DFT results

compound & method & remark & activation barrier from the adsorbed reactant [eV] \\
\hline
the reaction SiHCl3* → SiCl3* + H* on Si-terminated ZrSi2(021) (axes c < a < b) & RPBE//rev-vdW-DF2 & the reactant is unbound in this method, so this means little & 0.38 \\